Calculations on rhombohedral vanadium sesquioxide with GGA-PBEsol (remark: doubtful) yield an electronic density of states near the Fermi level (within about 0.2 eV) of 0.303 states/eV per atom and a spin polarisation in the vicinity of the Fermi level of 19.84 %.

With WC, we obtain for Rh3Cu (Pmmm) an electronic density of states near the Fermi level (within about 0.2 eV) of 1.352 states/eV per atom and an average band velocity magnitude at E_F of 2.719 10⁵ m/s.

With GGA-PBEsol, we obtain for CoRu3 (P-6m2) (remark: doubtful) an electronic density of states near the Fermi level (within about 0.2 eV) of 1.198 states/eV per atom, an average band velocity magnitude at E_F of 3.621 10⁵ m/s, a largest atomic spin magnetic moment of 0.000 μB, a direction-averaged Drude plasma frequency of 6.513 eV, an in-plane Drude plasma frequency of 6.815 eV and an intraband plasma energy for polarisation parallel to the c axis of 5.863 eV.

Calculations on GeSi3Sn6 (Cm) with PBE+D3 (remark: doubtful) yield an electronic density of states near the Fermi level (within about 0.2 eV) of 0.055 states/eV per atom.

With optB88-vdW, we obtain for LaPd2Sb2 (P4/nmm) an electronic density of states near the Fermi level (within about 0.2 eV) of 0.381 states/eV per atom.

With GGA-PBEsol, we obtain for HgZrNSb (P3m1) (remark: doubtful) an electronic density of states near the Fermi level (within about 0.2 eV) of 0.198 states/eV per atom.

Calculations on CsCl-type MgRh with SCAN (remark: doubtful) yield an electronic density of states near the Fermi level (within about 0.2 eV) of 0.500 states/eV per atom.

Calculations on 1T-niobium diselenide (P-3m1) (-0.5% isotropic strain within the (0001) plane) with DFT-LDA yield an electronic density of states near the Fermi level (within about 0.2 eV) of 0.535 states/eV per atom and an average band velocity magnitude at E_F of 5.310 10⁵ m/s.

Calculations on Si4C3Ge (Pmm2) with rev-vdW-DF2 yield an electronic density of states near the Fermi level (within about 0.2 eV) of 0.114 states/eV per atom.

With rev-vdW-DF2, we obtain for SSe2TeTi2 (P3m1) an electronic density of states near the Fermi level (within about 0.2 eV) of 0.570 states/eV per atom.

With rSCAN, we obtain for TaMo2 (I4/mmm) an electronic density of states near the Fermi level (within about 0.2 eV) of 0.405 states/eV per atom and an average band velocity magnitude at E_F of 8.143 10⁵ m/s.

Calculations on a sheet of NiO (+0.75% biaxial strain in its plane) with GGA-PBE yield an electronic density of states near the Fermi level (within about 0.2 eV) of 0.666 states/eV per atom, a spin polarisation in the vicinity of the Fermi level of -40.87 % and a largest atomic spin magnetic moment of 0.873 μB.

With r2SCAN+rVV10, we obtain for HfSiTi (F-43m) an electronic density of states near the Fermi level (within about 0.2 eV) of 2.335 states/eV per atom and an average band velocity magnitude at E_F of 1.693 10⁵ m/s.

Calculations on Co4MoTi (F-43m) (uniaxially strained by +0.5% along [111]) with GGA-PBEsol yield an electronic density of states near the Fermi level (within about 0.2 eV) of 1.749 states/eV per atom, an E(ε) − E(0) of 0.283 meV/atom and a longitudinal stress in uniaxial tension (+) or compression (−) of 1.869 GPa.

Calculations on AgCu2Sn (Pmmn) with GGA-PBEsol yield an electronic density of states near the Fermi level (within about 0.2 eV) of 0.258 states/eV per atom.

With GGA-PBE, we obtain for Bi2CrO6Sn (R3) an electronic density of states near the Fermi level (within about 0.2 eV) of 0.227 states/eV per atom, a spin polarisation in the vicinity of the Fermi level of -20.42 % and a largest atomic spin magnetic moment of 2.860 μB.

Calculations on IrNiPt2Si4 (Pm) (+3% equibiaxial strain in (100), other strain components zero) with GGA-PBE yield an electronic density of states near the Fermi level (within about 0.2 eV) of 0.281 states/eV per atom.

With DFT-LDA, we obtain for NiPdSi (F-43m) an electronic density of states near the Fermi level (within about 0.2 eV) of 0.608 states/eV per atom and an average band velocity magnitude at E_F of 6.674 10⁵ m/s.

Calculations on HfN5Ti4 (Immm) with GGA-PBEsol yield an electronic density of states near the Fermi level (within about 0.2 eV) of 0.408 states/eV per atom.

Calculations on GePd4Pt2Si2 (Amm2) with GGA-PBEsol yield an electronic density of states near the Fermi level (within about 0.2 eV) of 0.216 states/eV per atom.

With RPBE, we obtain for V4CN3 (Pm-3m) an electronic density of states near the Fermi level (within about 0.2 eV) of 0.800 states/eV per atom, a Hill shear modulus of 165.7 GPa, a Hill-averaged Young's modulus of 419.6 GPa, a stiffness matrix element C11 of 555.4 GPa, a stiffness matrix element C12 of 171.3 GPa and a stiffness matrix element C44 of 150.1 GPa.

Calculations on Sn (Pm-3m) with r2SCAN+D3(BJ) (remark: doubtful) yield an electronic density of states near the Fermi level (within about 0.2 eV) of 0.539 states/eV per atom.

Calculations on Al6TaTi (C2/m) (-1% isotropic strain within the (001) plane) with GGA-PBEsol yield an electronic density of states near the Fermi level (within about 0.2 eV) of 0.315 states/eV per atom, an E(ε) − E(0) of 2.663 meV/atom and an average in-plane stress (tensile positive) of -2.707 GPa.

With LAK, we obtain for Nb2P3Ta (I4/mmm) (under 12 GPa pressure) an electronic density of states near the Fermi level (within about 0.2 eV) of 0.641 states/eV per atom.

Calculations on B2FeNi (Amm2) (applied [001]–[010] shear of +0.75%) with WC yield an electronic density of states near the Fermi level (within about 0.2 eV) of 0.448 states/eV per atom, an average band velocity magnitude at E_F of 3.058 10⁵ m/s, a spin polarisation in the vicinity of the Fermi level of 6.60 % and a largest atomic spin magnetic moment of 0.948 μB.

With rSCAN, we obtain for MoRu (P-6m2) an electronic density of states near the Fermi level (within about 0.2 eV) of 0.842 states/eV per atom and an average band velocity magnitude at E_F of 5.277 10⁵ m/s.

Calculations on Co2Fe3Pd (P4/mmm) with GGA-PBEsol yield an electronic density of states near the Fermi level (within about 0.2 eV) of 0.652 states/eV per atom, a spin polarisation in the vicinity of the Fermi level of -55.75 % and a largest atomic spin magnetic moment of 2.842 μB.

Calculations on C3Ti4 (R-3m) (same cell size and shape as Al4C3) with RPBE yield an electronic density of states near the Fermi level (within about 0.2 eV) of 0.715 states/eV per atom.

Calculations on AlCMo2 MAX phase with DFT-LDA yield an electronic density of states near the Fermi level (within about 0.2 eV) of 0.510 states/eV per atom.

With GGA-PBE, we obtain for CNTaV (P3m1) an electronic density of states near the Fermi level (within about 0.2 eV) of 0.612 states/eV per atom and an average band velocity magnitude at E_F of 3.251 10⁵ m/s.

Calculations on Al2CoNi (P4/mmm) (same cell size and shape as RuCoAl2) with GGA-PBEsol yield an electronic density of states near the Fermi level (within about 0.2 eV) of 0.515 states/eV per atom, an average band velocity magnitude at E_F of 4.312 10⁵ m/s, a spin polarisation in the vicinity of the Fermi level of 9.97 % and a largest atomic spin magnetic moment of 0.498 μB.

With GGA-PBEsol, we obtain for AlInTe2 (R-3m) (uniaxially strained by +1.2% along [11-20]) an electronic density of states near the Fermi level (within about 0.2 eV) of 0.257 states/eV per atom, an average band velocity magnitude at E_F of 6.907 10⁵ m/s, an E(ε) − E(0) of 0.556 meV/atom and a longitudinal stress in uniaxial tension (+) or compression (−) of 0.517 GPa.